Computed values

- TlSc13Te20 [C2/m]: r2SCAN+rVV10 average surface energy of the equilibrium crystal shape 0.29 J m⁻², fraction of the Wulff shape covered by the predominant {hkl} family 63 %, degree of flatness of the equilibrium particle shape 3.65, elongation of the Wulff shape 1.05, Wadell sphericity of the Wulff polyhedron 0.67, 5 nm particle formation energy -1.257 eV/atom
- tetragonal TiZr$_{2}$GeO$_{8}$ [I$\bar{4}$]: r2SCAN average surface energy of the equilibrium crystal shape 1.40 J m⁻², fraction of the Wulff shape covered by the predominant {hkl} family 30 %, degree of flatness of the equilibrium particle shape 1.23, elongation of the Wulff shape 1, Wadell sphericity of the Wulff polyhedron 0.94, 5 nm particle formation energy -3.051 eV/atom